{"compound": "C12A7", "space_group": "#82", "method": "r2SCANh", "remark": "the highest of several in any direction", "LO phonon frequency at Γ [cm-1]": 945}
{"compound": "hexagonal cadmium sulfide", "method": "PBE+D3", "remark": "the highest of several in any direction", "LO phonon frequency at Γ [cm-1]": 291, "observed": "zone-centre LO phonon = 306 cm⁻¹ (wurtzite, A1)"}
{"compound": "scheelite-type lead molybdate", "method": "r2SCAN+rVV10", "remark": "the highest of several in any direction", "LO phonon frequency at Γ [cm-1]": 896}
{"compound": "2H-tungsten diselenide", "method": "DFT-LDA", "remark": "the highest of several in any direction", "LO phonon frequency at Γ [cm-1]": 309}
{"compound": "powellite (calcium molybdate)", "method": "DFT-LDA", "remark": "the highest of several in any direction", "LO phonon frequency at Γ [cm-1]": 915}
{"compound": "spinel zinc gallate", "method": "DFT-LDA", "remark": "the highest of several", "LO phonon frequency at Γ [cm-1]": 663}
{"compound": "corundum-type Mg4Ta2O9", "space_group": "P-3c1", "method": "DFT (PBE)", "remark": "the highest of several in any direction", "LO phonon frequency at Γ [cm-1]": 776}
{"compound": "kyawthuite (bismuth antimonate)", "method": "DFT (PBE)", "remark": "the highest of several in any direction", "LO phonon frequency at Γ [cm-1]": 687}
{"compound": "rutile ZnF2", "space_group": "P42/mnm", "method": "HSE06 hybrid DFT", "remark": "the highest of several in any direction", "LO phonon frequency at Γ [cm-1]": 493}
{"compound": "mcconnellite (cuprous chromite)", "method": "r2SCAN+U", "remark": "the highest of several in any direction; with HSE06's ε∞", "LO phonon frequency at Γ [cm-1]": 771}
{"compound": "zinc manganite", "space_group": "#141", "method": "r2SCAN+D3", "remark": "the highest of several in any direction; with HSE06's ε∞", "LO phonon frequency at Γ [cm-1]": 741}
{"compound": "aluminum nitride", "method": "HSE06+D3", "remark": "the highest of several in any direction", "LO phonon frequency at Γ [cm-1]": 953, "observed": "zone-centre LO phonon = 916 cm⁻¹ (wurtzite, E1)"}
{"compound": "Cs2AgBiBr6", "space_group": "Fm-3m", "method": "r2SCAN+D3", "remark": "the highest of several", "LO phonon frequency at Γ [cm-1]": 180}
{"compound": "sellaite (magnesium fluoride)", "method": "DFT (PBE)", "remark": "the highest of several in any direction", "LO phonon frequency at Γ [cm-1]": 589}
{"compound": "potassium lutetium tungstate", "space_group": "#15", "method": "revPBE", "remark": "the highest of several in any direction", "LO phonon frequency at Γ [cm-1]": 899}
{"compound": "arcanite (potassium sulfate)", "method": "r2SCANh", "remark": "the highest of several in any direction", "LO phonon frequency at Γ [cm-1]": 1212}
{"compound": "t-sodium thiophosphate", "method": "r2SCAN+D3", "remark": "the highest of several in any direction", "LO phonon frequency at Γ [cm-1]": 566}
{"compound": "silver tungstate", "space_group": "#34", "method": "PBE+U", "remark": "the highest of several in any direction", "LO phonon frequency at Γ [cm-1]": 861}
{"compound": "zirconium trisulfide", "space_group": "#11", "method": "BLYP", "remark": "it relaxed far from the starting structure; the highest of several in any direction", "LO phonon frequency at Γ [cm-1]": 500}
{"compound": "zinc aluminate spinel", "space_group": "#227", "method": "HSEsol", "remark": "the highest of several", "LO phonon frequency at Γ [cm-1]": 850}
{"compound": "chalcostibite copper antimony disulfide", "method": "revPBE", "remark": "the highest of several in any direction", "LO phonon frequency at Γ [cm-1]": 318}
{"compound": "ZrSnS3", "space_group": "#62", "method": "HSE06+D3", "remark": "the highest of several in any direction", "LO phonon frequency at Γ [cm-1]": 359}
{"compound": "cassiterite (tin dioxide)", "method": "revPBE", "remark": "the highest of several in any direction", "LO phonon frequency at Γ [cm-1]": 666}
{"compound": "1T-zirconium disulfide", "method": "r2SCAN+D3", "remark": "the highest of several in any direction", "LO phonon frequency at Γ [cm-1]": 351}
{"compound": "rubidium chlorate", "space_group": "#160", "method": "DFT (PBE)", "remark": "the highest of several in any direction", "LO phonon frequency at Γ [cm-1]": 974}
{"compound": "1T-ZrSe2", "space_group": "P-3m1", "method": "r2SCANh", "remark": "the highest of several in any direction", "LO phonon frequency at Γ [cm-1]": 266}
{"compound": "delafossite LaCuO2", "method": "r2SCANh", "remark": "the highest of several in any direction", "LO phonon frequency at Γ [cm-1]": 709}
{"compound": "potassium hexafluoroyttrate", "space_group": "#14", "method": "RPBE", "remark": "the highest of several in any direction", "LO phonon frequency at Γ [cm-1]": 422}
{"compound": "tetrapotassium hexaniobate", "space_group": "#33", "method": "PBE+D3", "remark": "the highest of several in any direction", "LO phonon frequency at Γ [cm-1]": 917}
{"compound": "scheelite-type strontium molybdate", "method": "PBE+U", "remark": "the highest of several in any direction", "LO phonon frequency at Γ [cm-1]": 886}
{"compound": "rock salt cadmium oxide", "method": "DFT-LDA", "remark": "the same as its TO mode, since it is a metal in this method", "LO phonon frequency at Γ [cm-1]": 269, "observed": "zone-centre LO phonon = 65.5 meV, or 528 cm⁻¹"}
{"compound": "rhombohedral tetracesium lead hexabromide", "method": "PBE+D3", "remark": "the highest of several in any direction", "LO phonon frequency at Γ [cm-1]": 126}